Calculated properties

Formula	Symmetry	Theory	C44 [GPa]	νH	Longitudinal sound speed in the polycrystalline material [km/s]	Aggregate shear-wave velocity VS [km/s]	Elastic-constant Debye temperature TD [K]
Hf3Te	I-4	PET-OMAD-S (machine-learned potential)	42.07	0.320	3.797	1.953	234.0